r2SCAN+rVV10 run on acetylacetone (enol) adsorbed on α-cristobalite SiO2(101) with 4.9 Si-H per nm², molecular adsorption, coverage 0.61 nm⁻² (remark: at best metastable, as a reacted form is lower in r2SCAN+rVV10) finished: E_def,surf = 0.02 eV, adsorbate strain energy (distortion/interaction analysis) = 0.01 eV, interaction term of the adsorption energy, with adsorbate and surface in their deformed geometries = -0.46 eV, adsorption energy contribution from nonlocal vdW correlation = -0.30 eV
r2SCAN+rVV10 run on InMe3 adsorbed on chlorinated α-Al2O3(0001), with 5.1 terminal Cl and 5.1 bridging OH per nm², coverage 0.73 per nm², intact (remark: at best metastable, as a reacted form is lower in r2SCAN+rVV10) finished: E_def,surf = 0.40 eV, adsorbate strain energy (distortion/interaction analysis) = 0.12 eV, interaction term of the adsorption energy, with adsorbate and surface in their deformed geometries = -1.05 eV, adsorption energy contribution from nonlocal vdW correlation = -0.37 eV
r2SCAN+rVV10 run on CoCp2 adsorbed on fluorinated bixbyite Y2O3(111), with 3.1 bridging F per nm², coverage 0.52 per nm², intact finished: E_def,surf = 0.11 eV, adsorbate strain energy (distortion/interaction analysis) = 0.03 eV, interaction term of the adsorption energy, with adsorbate and surface in their deformed geometries = -1.40 eV, adsorption energy contribution from nonlocal vdW correlation = -0.46 eV
r2SCAN+rVV10 run on HNMe2 adsorbed on AlN(10-10), with one F on each top Al and one H on each top N, molecular adsorption, coverage 1.08 nm⁻² finished: E_def,surf = 0.22 eV, adsorbate strain energy (distortion/interaction analysis) = 0.01 eV, interaction term of the adsorption energy, with adsorbate and surface in their deformed geometries = -1.10 eV, adsorption energy contribution from nonlocal vdW correlation = -0.26 eV
r2SCAN+rVV10 run on dicobalt hexacarbonyl tert-butylacetylene adsorbed on bare Ta(110), coverage 0.81 per nm², intact (remark: partly dissociated, with a bond stretched by over 18%; at best metastable, as a reacted form is lower in r2SCAN+rVV10) finished: E_def,surf = 1.08 eV, adsorbate strain energy (distortion/interaction analysis) = 14.09 eV, interaction term of the adsorption energy, with adsorbate and surface in their deformed geometries = -27.39 eV, adsorption energy contribution from nonlocal vdW correlation = -1.59 eV
r2SCAN+rVV10 run on SiH(NMe2)3 adsorbed on aminated monoclinic HfO2(001), with 3.8 bridging NH2 and 3.8 bridging OH per nm², coverage 0.95 per nm², intact (remark: the surface is metastable, as it has a lower form) finished: E_def,surf = 0.04 eV, adsorbate strain energy (distortion/interaction analysis) = 0.04 eV, interaction term of the adsorption energy, with adsorbate and surface in their deformed geometries = -0.96 eV, adsorption energy contribution from nonlocal vdW correlation = -0.63 eV
r2SCAN+rVV10 run on OH adsorbed on GaN(10-10), with one OH on each top Ga and one H on each top N, coverage 1.01 per nm², intact (remark: at best metastable, as a reacted form is lower in r2SCAN+rVV10) finished: E_def,surf = 0.12 eV, adsorbate strain energy (distortion/interaction analysis) = 0.01 eV, interaction term of the adsorption energy, with adsorbate and surface in their deformed geometries = -0.73 eV, adsorption energy contribution from nonlocal vdW correlation = -0.10 eV, change in zero-point energy upon adsorption = 0.09 eV, top harmonic vibrational wavenumber of the adsorbate = 3248 cm⁻¹
r2SCAN+rVV10 run on NiCp2 adsorbed on Ir(111), with a quarter layer of O in fcc hollows (2×2), coverage 0.98 per nm², intact (remark: partly dissociated, with a bond stretched by over 18%) finished: E_def,surf = 0.28 eV, adsorbate strain energy (distortion/interaction analysis) = 5.86 eV, interaction term of the adsorption energy, with adsorbate and surface in their deformed geometries = -8.08 eV
r2SCAN+rVV10 run on SiHCl3 at the θ-TaN(0001) surface, fully NH-terminated on the next N sites, molecular adsorption, coverage 1.12 nm⁻² (remark: an idealized termination) finished: E_def,surf = 0.00 eV, adsorbate strain energy (distortion/interaction analysis) = 0.00 eV, interaction term of the adsorption energy, with adsorbate and surface in their deformed geometries = -0.40 eV, adsorption energy contribution from nonlocal vdW correlation = -0.33 eV, change in zero-point energy upon adsorption = 0.01 eV, top harmonic vibrational wavenumber of the adsorbate = 2299 cm⁻¹
r2SCAN+rVV10 run on clean GaAs(110) with adsorbed SiH3(NiPr2), molecular adsorption, coverage 0.74 nm⁻² finished: E_def,surf = 0.07 eV, adsorbate strain energy (distortion/interaction analysis) = 0.08 eV, interaction term of the adsorption energy, with adsorbate and surface in their deformed geometries = -0.98 eV, adsorption energy contribution from nonlocal vdW correlation = -0.37 eV
r2SCAN+rVV10 run on SiH2Cl2 adsorbate on β-phase Si3N4(0001) with 6.0 Si-H and 6.0 NH nm⁻², molecular adsorption, coverage 0.67 nm⁻² finished: E_def,surf = 0.01 eV, adsorbate strain energy (distortion/interaction analysis) = 0.01 eV, interaction term of the adsorption energy, with adsorbate and surface in their deformed geometries = -0.43 eV, adsorption energy contribution from nonlocal vdW correlation = -0.26 eV, change in zero-point energy upon adsorption = 0.02 eV, top harmonic vibrational wavenumber of the adsorbate = 2350 cm⁻¹
r2SCAN+rVV10 run on clean GaSb(110) with adsorbed BCl3, molecular adsorption, coverage 0.63 nm⁻² finished: E_def,surf = 0.33 eV, adsorbate strain energy (distortion/interaction analysis) = 1.55 eV, interaction term of the adsorption energy, with adsorbate and surface in their deformed geometries = -2.64 eV, adsorption energy contribution from nonlocal vdW correlation = -0.34 eV, change in zero-point energy upon adsorption = -0.01 eV, top harmonic vibrational wavenumber of the adsorbate = 733 cm⁻¹
r2SCAN+rVV10 run on Hf(NMe2)4/Au(111), molecular adsorption, coverage 0.86 nm⁻² (remark: the real surface's reconstruction is left out) finished: E_def,surf = 0.15 eV, adsorbate strain energy (distortion/interaction analysis) = 0.95 eV, interaction term of the adsorption energy, with adsorbate and surface in their deformed geometries = -3.08 eV, adsorption energy contribution from nonlocal vdW correlation = -1.29 eV